Relaxed structures from a DFT study of a neutral Ge atom on Si's site in clean Si(001)-2×1, strained by +3.0% in its plane

They can include metastable forms and reference structures, such as a clean host or a free molecule. Learned potentials proposed many of the starting structures, and made any amorphous part.

A slab (GeH32Si223), relaxed in r2SCAN+rVV10 with the first 64 atoms held:
256
Lattice="15.836 0 0 0 15.836 0 0 0 30" pbc="T T F"
H 1.154 1.98 6
H 2.805 1.98 6
H 5.113 1.98 6
H 6.764 1.98 6
H 9.072 1.98 6
H 10.723 1.98 6
H 13.031 1.98 6
H 14.682 1.98 6
H 1.154 5.939 6
H 2.805 5.939 6
H 5.113 5.939 6
H 6.764 5.939 6
H 9.072 5.939 6
H 10.723 5.939 6
H 13.031 5.939 6
H 14.682 5.939 6
H 1.154 9.898 6
H 2.805 9.898 6
H 5.113 9.898 6
H 6.764 9.898 6
H 9.072 9.898 6
H 10.723 9.898 6
H 13.031 9.898 6
H 14.682 9.898 6
H 1.154 13.857 6
H 2.805 13.857 6
H 5.113 13.857 6
H 6.764 13.857 6
H 9.072 13.857 6
H 10.723 13.857 6
H 13.031 13.857 6
H 14.682 13.857 6
Si 0 1.98 6.942
Si 3.959 1.98 6.942
Si 7.918 1.98 6.942
Si 11.877 1.98 6.942
Si 0 5.939 6.942
Si 3.959 5.939 6.942
Si 7.918 5.939 6.942
Si 11.877 5.939 6.942
Si 0 9.898 6.942
Si 3.959 9.898 6.942
Si 7.918 9.898 6.942
Si 11.877 9.898 6.942
Si 0 13.857 6.942
Si 3.959 13.857 6.942
Si 7.918 13.857 6.942
Si 11.877 13.857 6.942
Si 0 0 8.273
Si 3.959 0 8.273
Si 7.918 0 8.273
Si 11.877 0 8.273
Si 0 3.959 8.273
Si 3.959 3.959 8.273
Si 7.918 3.959 8.273
Si 11.877 3.959 8.273
Si 0 7.918 8.273
Si 3.959 7.918 8.273
Si 7.918 7.918 8.273
Si 11.877 7.918 8.273
Si 0 11.877 8.273
Si 3.959 11.877 8.273
Si 7.918 11.877 8.273
Si 11.877 11.877 8.273
Si 1.98 0 9.597
Si 5.939 0 9.605
Si 9.898 0 9.597
Si 13.857 0 9.605
Si 1.979 3.959 9.597
Si 5.938 3.959 9.605
Si 9.897 3.959 9.597
Si 13.856 3.959 9.605
Si 1.98 7.918 9.597
Si 5.939 7.918 9.605
Si 9.898 7.918 9.597
Si 13.857 7.918 9.605
Si 1.979 11.877 9.597
Si 5.938 11.877 9.605
Si 9.897 11.877 9.597
Si 13.856 11.877 9.605
Si 1.98 1.979 10.921
Si 5.939 1.98 10.936
Si 9.897 1.98 10.921
Si 13.856 1.979 10.936
Si 1.98 5.939 10.921
Si 5.939 5.939 10.936
Si 9.897 5.939 10.921
Si 13.856 5.939 10.936
Si 1.98 9.898 10.922
Si 5.939 9.897 10.936
Si 9.897 9.897 10.921
Si 13.856 9.897 10.936
Si 1.98 13.857 10.921
Si 5.939 13.856 10.936
Si 9.897 13.857 10.921
Si 13.856 13.857 10.936
Si 0.009 1.979 12.256
Si 3.951 1.98 12.257
Si 7.927 1.979 12.257
Si 11.868 1.98 12.257
Si 0.009 5.938 12.256
Si 3.95 5.939 12.256
Si 7.927 5.938 12.257
Si 11.868 5.939 12.257
Si 0.009 9.897 12.256
Si 3.951 9.898 12.257
Si 7.927 9.897 12.257
Si 11.868 9.898 12.257
Si 0.009 13.856 12.256
Si 3.951 13.857 12.257
Si 7.927 13.856 12.257
Si 11.868 13.857 12.257
Si 0.008 -0.001 13.585
Si 3.944 0 13.585
Si 7.926 0 13.586
Si 11.861 0 13.585
Si 0.016 3.959 13.584
Si 3.951 3.959 13.585
Si 7.934 3.959 13.585
Si 11.868 3.959 13.585
Si 0.008 7.917 13.585
Si 3.944 7.918 13.584
Si 7.926 7.918 13.586
Si 11.861 7.918 13.585
Si 0.015 11.877 13.584
Si 3.951 11.877 13.586
Si 7.934 11.877 13.585
Si 11.868 11.877 13.585
Si 1.976 -0.001 14.94
Si 5.934 0 14.886
Si 9.893 0 14.942
Si 13.851 0 14.885
Si 1.983 3.959 14.94
Si 5.944 3.959 14.886
Si 9.901 3.959 14.941
Si 13.862 3.959 14.885
Si 1.976 7.918 14.94
Si 5.933 7.918 14.886
Si 9.893 7.918 14.942
Si 13.851 7.918 14.885
Si 1.983 11.877 14.94
Si 5.945 11.877 14.887
Si 9.901 11.877 14.941
Si 13.862 11.877 14.884
Si 5.939 1.98 16.203
Si 13.857 1.98 16.201
Si 5.938 5.938 16.202
Si 13.856 5.938 16.201
Si 5.939 9.897 16.203
Si 13.856 9.898 16.2
Si 5.94 13.857 16.203
Si 13.857 13.856 16.201
Si 1.979 1.979 16.279
Si 9.897 1.98 16.282
Si 1.979 5.938 16.281
Si 9.897 5.938 16.283
Si 1.978 9.898 16.28
Si 9.897 9.897 16.282
Si 1.981 13.856 16.281
Si 9.897 13.857 16.282
Si 4 1.978 17.567
Si 7.875 1.981 17.572
Si 11.92 1.98 17.569
Si 15.793 1.979 17.568
Si 4.001 5.937 17.569
Si 7.875 5.94 17.571
Si 11.92 5.937 17.57
Si 15.793 5.939 17.569
Si 4 9.899 17.568
Si 7.875 9.896 17.573
Si 11.92 9.898 17.568
Si 15.792 9.897 17.568
Si 4.003 13.856 17.57
Si 7.876 13.858 17.572
Si 11.92 13.855 17.569
Si 15.794 13.857 17.567
Si 4.043 0 18.895
Si 7.888 0.002 18.902
Si 11.961 0 18.893
Si 15.806 -0.001 18.897
Si 3.988 3.956 18.897
Si 7.834 3.962 18.899
Si 11.909 3.958 18.901
Si 15.752 3.958 18.894
Si 4.037 7.92 18.892
Si 7.885 7.916 18.903
Si 11.96 7.918 18.894
Si 15.802 7.918 18.898
Si 3.992 11.877 18.9
Si 7.837 11.877 18.897
Si 11.91 11.877 18.898
Si 15.754 11.877 18.893
Si 2.016 -0.002 20.096
Si 9.936 0.004 20.096
Si 1.943 3.957 20.096
Si 9.863 3.96 20.101
Si 2.011 7.92 20.095
Si 9.935 7.915 20.098
Si 1.945 11.877 20.096
Si 9.865 11.875 20.097
Si 13.888 -0.001 20.347
Si 5.961 7.922 20.349
Si 13.829 11.877 20.349
Si 5.969 0.003 20.353
Si 5.904 3.956 20.351
Si 13.828 3.958 20.351
Si 13.884 7.917 20.351
Si 5.911 11.876 20.353
Si 1.981 1.978 21.388
Si 9.901 1.981 21.394
Si 1.968 5.939 21.384
Si 9.913 5.939 21.388
Si 1.979 9.898 21.388
Si 9.903 9.896 21.391
Si 1.981 13.856 21.388
Si 9.902 13.858 21.385
Si 5.943 1.98 21.738
Si 13.859 1.976 21.727
Si 5.899 5.941 21.717
Si 13.852 5.937 21.733
Si 5.94 9.897 21.735
Si 13.857 9.898 21.728
Si 5.94 13.857 21.732
Si 13.858 13.856 21.729
Si 3.826 1.881 22.919
Si 11.754 1.879 22.919
Si 0.133 2.072 22.914
Si 8.058 2.074 22.929
Si 0.127 5.841 22.914
Si 3.805 6.04 22.915
Si 11.745 6.034 22.925
Si 3.824 9.801 22.918
Si 11.75 9.793 22.92
Si 0.131 9.997 22.916
Si 8.056 10.002 22.918
Si 0.133 13.757 22.917
Si 8.055 13.762 22.912
Si 3.827 13.955 22.918
Si 11.747 13.956 22.914
Ge 8.023 5.839 22.956
Si 8.936 -0.001 23.627
Si 10.871 3.949 23.637
Si 2.944 3.957 23.627
Si 1.005 7.92 23.628
Si 2.946 11.879 23.629
Si 10.877 11.875 23.626
Si 1.012 15.832 23.629
Si 8.947 7.942 23.659
Si 3.234 -0.001 24.273
Si 11.159 -0.002 24.276
Si 8.655 3.917 24.34
Si 0.723 3.957 24.261
Si 3.225 7.921 24.271
Si 11.176 7.919 24.293
Si 0.723 11.877 24.274
Si 8.656 11.883 24.26

A slab (GeH32Si223), relaxed in r2SCAN+rVV10 with the first 64 atoms held:
256
Lattice="15.836 0 0 0 15.836 0 0 0 30" pbc="T T F"
H 1.154 1.98 6
H 2.805 1.98 6
H 5.113 1.98 6
H 6.764 1.98 6
H 9.072 1.98 6
H 10.723 1.98 6
H 13.031 1.98 6
H 14.682 1.98 6
H 1.154 5.939 6
H 2.805 5.939 6
H 5.113 5.939 6
H 6.764 5.939 6
H 9.072 5.939 6
H 10.723 5.939 6
H 13.031 5.939 6
H 14.682 5.939 6
H 1.154 9.898 6
H 2.805 9.898 6
H 5.113 9.898 6
H 6.764 9.898 6
H 9.072 9.898 6
H 10.723 9.898 6
H 13.031 9.898 6
H 14.682 9.898 6
H 1.154 13.857 6
H 2.805 13.857 6
H 5.113 13.857 6
H 6.764 13.857 6
H 9.072 13.857 6
H 10.723 13.857 6
H 13.031 13.857 6
H 14.682 13.857 6
Si 0 1.98 6.942
Si 3.959 1.98 6.942
Si 7.918 1.98 6.942
Si 11.877 1.98 6.942
Si 0 5.939 6.942
Si 3.959 5.939 6.942
Si 7.918 5.939 6.942
Si 11.877 5.939 6.942
Si 0 9.898 6.942
Si 3.959 9.898 6.942
Si 7.918 9.898 6.942
Si 11.877 9.898 6.942
Si 0 13.857 6.942
Si 3.959 13.857 6.942
Si 7.918 13.857 6.942
Si 11.877 13.857 6.942
Si 0 0 8.273
Si 3.959 0 8.273
Si 7.918 0 8.273
Si 11.877 0 8.273
Si 0 3.959 8.273
Si 3.959 3.959 8.273
Si 7.918 3.959 8.273
Si 11.877 3.959 8.273
Si 0 7.918 8.273
Si 3.959 7.918 8.273
Si 7.918 7.918 8.273
Si 11.877 7.918 8.273
Si 0 11.877 8.273
Si 3.959 11.877 8.273
Si 7.918 11.877 8.273
Si 11.877 11.877 8.273
Si 1.98 0.001 9.597
Si 5.939 0 9.605
Si 9.898 0 9.597
Si 13.856 0 9.604
Si 1.979 3.959 9.597
Si 5.939 3.959 9.604
Si 9.897 3.959 9.597
Si 13.856 3.959 9.605
Si 1.98 7.918 9.597
Si 5.939 7.918 9.604
Si 9.898 7.918 9.597
Si 13.856 7.918 9.604
Si 1.979 11.877 9.597
Si 5.939 11.877 9.605
Si 9.897 11.877 9.597
Si 13.856 11.877 9.605
Si 1.979 1.98 10.923
Si 5.939 1.98 10.936
Si 9.898 1.98 10.922
Si 13.856 1.98 10.936
Si 1.979 5.938 10.923
Si 5.939 5.938 10.936
Si 9.898 5.938 10.921
Si 13.856 5.938 10.936
Si 1.979 9.897 10.922
Si 5.939 9.897 10.935
Si 9.898 9.897 10.921
Si 13.856 9.897 10.935
Si 1.979 13.857 10.922
Si 5.939 13.857 10.935
Si 9.897 13.857 10.921
Si 13.855 13.857 10.935
Si 0.007 1.979 12.258
Si 3.952 1.981 12.257
Si 7.927 1.98 12.257
Si 11.868 1.98 12.257
Si 0.008 5.938 12.257
Si 3.952 5.938 12.257
Si 7.927 5.938 12.257
Si 11.868 5.938 12.257
Si 0.007 9.897 12.256
Si 3.951 9.897 12.256
Si 7.927 9.896 12.256
Si 11.868 9.897 12.256
Si 0.007 13.857 12.256
Si 3.951 13.858 12.256
Si 7.927 13.857 12.256
Si 11.867 13.857 12.256
Si 0.007 -0.001 13.585
Si 3.947 0.002 13.584
Si 7.928 0 13.586
Si 11.861 0.001 13.585
Si 0.013 3.959 13.587
Si 3.953 3.959 13.587
Si 7.935 3.959 13.586
Si 11.868 3.959 13.587
Si 0.007 7.917 13.585
Si 3.946 7.917 13.584
Si 7.928 7.917 13.586
Si 11.861 7.918 13.584
Si 0.01 11.877 13.583
Si 3.95 11.877 13.582
Si 7.934 11.877 13.583
Si 11.867 11.877 13.584
Si 1.977 0 14.937
Si 5.937 0.002 14.888
Si 9.894 0.001 14.943
Si 13.85 0 14.887
Si 1.984 3.959 14.939
Si 5.947 3.959 14.889
Si 9.902 3.959 14.944
Si 13.859 3.959 14.891
Si 1.977 7.918 14.937
Si 5.937 7.917 14.887
Si 9.895 7.917 14.942
Si 13.85 7.918 14.886
Si 1.98 11.877 14.933
Si 5.943 11.877 14.881
Si 9.901 11.876 14.94
Si 13.856 11.877 14.887
Si 5.946 1.981 16.208
Si 13.855 1.977 16.206
Si 5.946 5.938 16.207
Si 13.854 5.941 16.206
Si 5.938 9.899 16.198
Si 13.85 9.897 16.203
Si 5.938 13.855 16.198
Si 13.851 13.857 16.204
Si 1.98 1.978 16.277
Si 9.901 1.98 16.285
Si 1.98 5.939 16.278
Si 9.902 5.939 16.285
Si 1.976 9.899 16.272
Si 9.897 9.897 16.281
Si 1.978 13.855 16.273
Si 9.897 13.856 16.281
Si 4.002 1.977 17.564
Si 7.884 1.981 17.581
Si 11.92 1.978 17.578
Si 15.796 1.978 17.567
Si 4.003 5.939 17.565
Si 7.884 5.94 17.579
Si 11.919 5.939 17.579
Si 15.796 5.941 17.567
Si 3.996 9.904 17.558
Si 7.874 9.899 17.566
Si 11.914 9.895 17.576
Si 15.792 9.897 17.562
Si 3.999 13.85 17.561
Si 7.874 13.855 17.566
Si 11.913 13.858 17.576
Si 15.794 13.858 17.562
Si 11.946 -0.001 18.91
Si 3.992 3.957 18.891
Si 7.864 3.962 18.914
Si 11.919 3.959 18.905
Si 15.759 3.959 18.889
Si 4.03 7.927 18.879
Si 7.885 7.925 18.901
Si 11.945 7.919 18.911
Si 15.799 7.921 18.895
Si 3.991 11.876 18.898
Si 7.837 11.876 18.895
Si 11.907 11.876 18.904
Si 15.759 11.877 18.883
Si 4.034 15.828 18.883
Si 7.886 15.829 18.899
Si 15.802 15.833 18.894
Si 1.949 3.958 20.093
Si 9.894 3.962 20.135
Si 2.009 7.922 20.089
Si 9.916 7.939 20.125
Si 1.945 11.876 20.093
Si 9.86 11.876 20.102
Si 2.011 15.831 20.091
Si 9.916 15.813 20.123
Si 5.916 3.957 20.337
Si 13.842 3.959 20.349
Si 5.953 7.938 20.329
Si 13.838 11.877 20.336
Si 5.959 15.819 20.332
Si 13.886 15.832 20.349
Si 13.885 7.92 20.352
Si 5.91 11.875 20.35
Si 1.983 1.976 21.38
Si 9.938 1.971 21.409
Si 1.972 5.942 21.378
Si 9.947 5.949 21.408
Si 1.982 9.898 21.385
Si 9.899 9.914 21.406
Si 9.895 13.838 21.404
Si 1.982 13.855 21.386
Si 5.914 1.964 21.696
Si 13.867 1.977 21.723
Si 13.865 5.94 21.73
Si 5.876 5.955 21.68
Si 5.941 9.899 21.735
Si 13.87 9.908 21.719
Si 13.869 13.846 21.718
Si 5.94 13.853 21.732
Si 3.822 1.873 22.912
Si 8.018 1.933 22.875
Si 11.77 1.938 22.921
Si 0.139 2.072 22.906
Si 0.135 5.844 22.91
Si 3.805 6.048 22.909
Ge 7.983 5.981 22.923
Si 11.767 5.983 22.927
Si 3.827 9.799 22.917
Si 11.769 9.829 22.911
Si 0.137 9.996 22.915
Si 8.046 10.039 22.942
Si 8.044 13.726 22.939
Si 0.137 13.753 22.916
Si 11.765 13.923 22.906
Si 3.827 13.951 22.914
Si 9.017 3.932 23.562
Si 2.955 3.958 23.614
Si 1.015 7.92 23.627
Si 9.016 8.027 23.606
Si 2.951 11.875 23.629
Si 10.863 11.876 23.627
Si 1.014 15.831 23.623
Si 8.996 15.755 23.579
Si 11.23 3.956 24.034
Si 0.737 3.957 24.25
Si 11.225 7.925 24.232
Si 11.202 15.833 24.208
Si 3.237 7.922 24.281
Si 0.73 11.874 24.271
Si 8.635 11.883 24.338
Si 3.235 15.83 24.272
